DFT results

AlNb<sub>2</sub>W<sub>3</sub> (space group P4/mmm, tetragonal) was studied in HISS, where its C<sub>33</sub> equals 461.5 GPa, its C<sub>44</sub> equals 65.24 GPa, its ν<sub>H</sub> equals 0.335, its polycrystalline longitudinal sound velocity equals 5.320 km s⁻¹, its v<sub>t</sub> (polycrystal) equals 2.652 km s⁻¹ and its Θ<sub>D</sub> (elastic) equals 349.8 K. Within WC, rutile-type WO<sub>2</sub> (+0.5% biaxial strain in the (100) plane) is found to have a mean density of states in a window of roughly ±0.2 eV centred on E<sub>F</sub> of 0.257 states/eV per atom, a strain energy of 0.632 meV per atom and an average in-plane stress (σ<sub>xx</sub> + σ<sub>yy</sub>)/2 (tensile > 0) of 1.789 GPa. CaPtO<sub>3</sub> (space group Cmcm, orthorhombic) was studied in DD-r2SCANH, where its calculated minimum direct band gap equals 3.028 eV. TaCuZn2 (space group P4/mmm) was studied in DFT-PBEsol, where its electrical resistivity at 300 K equals 9 μΩ-cm. Within DFT-HSE06, NaFeTiS<sub>4</sub> (space group Cm, monoclinic) (at 2.5 GPa) is found to have a volume of 18 Å³ per atom. ZrSi<sub>2</sub>C<sub>3</sub> (space group Imm2, orthorhombic) was studied in DFT-r2SCAN, where its harmonic mean of the directional hole effective masses equals 0.814 m_0. Cd<sub>2</sub>Sn<sub>2</sub>AsP<sub>3</sub> (space group C2, monoclinic) was studied in DFT (LDA) (remark: without LO-TO splitting), where its highest optical phonon frequency at Γ equals 338 cm-1. Within MACE-MPA-0 (machine-learned potential), HfTiNS (space group R3m) is found to have a formation energy of -1.6 eV per atom.